Task: estimate the DFT (r2SCAN) result for the (10-10) surface of Os2TiAl (P63/mmc).
Answer: work function 4.3 eV

Task: estimate the hybrid DFT (HSE06) result for IrSnP (Pmn2_1).
Answer: net magnetic moment μ 0.0 Bohr magnetons per atom